* normal Si-O bond near the interface of a-Al2O3 on a-SiO2, 0.4 Å into the amorphous Al2O3 from interface 1, total charge 0, reaction: Si-O + H2O → Si-OH + H-O: HISS (remark: one path at one site in one model; not checked against measurements) ETS relative to neutral site + H2O(g) 2.03 eV, energy of the reaction-path end point relative to the neutral site and H2O at infinite separation 0.09 eV